| crystal | case | theory | remark | result |
|---|---|---|---|---|
| amorphous InGaZnO4 of low density (5.53 g/cm³) | In atom (bonded to 6 O; 3.68 Å from the defect) at an O vacancy holding two H (charge 0; as two H on metals; the missing O was bonded to 3 In and 1 Ga; nearest metals Ga at 1.9 Å, In at 2.3 Å, In at 2.4 Å, In at 2.8 Å and Zn at 3.3 Å) | LAK on r2SCAN geometries | such values missed their lab check, which had only other elements; a learned potential made the glass; includes a lasting rearrangement of the glass | ¹¹⁵In C_Q -202 MHz |
| a-In–Ga–Zn–O with cation ratio In:Ga:Zn = 10:1:1 | In atom (bonded to 5 O at 2.02 to 2.19 Å), defect-free, melt-quenched sample 6 | LAK on r2SCAN geometries | such values missed their lab check, which had only other elements; a learned potential made the glass | ¹¹⁵In C_Q -88 MHz |
| a-In-Ga-O (cation ratio In:Ga = 3:1) | In atom (bonded to 6 O at 2.10 to 2.32 Å), defect-free, melt-quenched sample 6 | LAK on r2SCAN geometries | such values missed their lab check, which had only other elements; a learned potential made the glass | ¹¹⁵In C_Q 226 MHz |
| a-In-Zn-O (cation ratio In:Zn = 2:1) | In atom (bonded to 6 O at 2.12 to 2.33 Å), defect-free, melt-quenched sample 5 | LAK on r2SCAN geometries | such values missed their lab check, which had only other elements; a learned potential made the glass | ¹¹⁵In C_Q -157 MHz |
| a-In–Ga–Zn–O with cation ratio In:Ga:Zn = 4:1:1 | In atom (bonded to 6 O at 2.12 to 2.29 Å), defect-free, melt-quenched sample 7 | LAK on r2SCAN geometries | such values missed their lab check, which had only other elements; a learned potential made the glass | ¹¹⁵In C_Q -181 MHz |
| a-In-Zn-O (cation ratio In:Zn = 5:1) | In atom (bonded to 6 O at 2.12 to 2.34 Å) (the 2nd highest in coupling of 3 such), defect-free, melt-quenched sample 4 | r2SCAN with semicore states | such values missed their lab check, which had only other elements; a learned potential made the glass; the sign means little, as η is near 1 | ¹¹⁵In C_Q 144 MHz |
| a-In–Ga–Zn–O with cation ratio In:Ga:Zn = 2:1:1 | In atom (bonded to 5 O; 3.55 Å from the defect) at an O vacancy with one H 3.4 Å away (charge -1; as H on metal; the missing O was bonded to 3 In and 1 Zn; the metals nearest to the vacant site are Ga at 1.6 Å, In at 1.7 Å, In at 2.4 Å, Zn at 3.0 Å and In at 3.6 Å) | HSE06 on r2SCAN geometries | such values missed their lab check, which had only other elements; a learned potential made the glass; metals trap two of the electrons, and in HSE06 such forms are almost never as stable as charge +1 | ¹¹⁵In C_Q -143 MHz |
| a-In–Ga–Zn–O with cation ratio In:Ga:Zn = 1:2:1 | In atom (bonded to 6 O; to 5 O without the defect; 3.78 Å from the defect) at interstitial H (charge -1; as H on metal; nearest metals Zn at 1.6 Å, Ga at 1.8 Å, Ga at 2.6 Å, Ga at 3.2 Å and In at 3.2 Å) | r²SCAN | such values missed their lab check, which had only other elements; a learned potential made the glass; usually not the lowest form at this charge; includes a lasting rearrangement of the glass; the sign means little, as η is near 1 | ¹¹⁵In C_Q -248 MHz; EFG tensor asymmetry 0.99 |